Computed values

Task: estimate the LAK on r²SCAN geometries result for a Ga atom (bonded to 5 O at 1.89 to 1.99 Å) in amorphous InGaZnO4 (defect-free, quenched sample 7) (remark: such values missed their lab check; a learned potential made the glass).
Answer: quadrupole coupling C_Q of ⁷¹Ga -14.7 MHz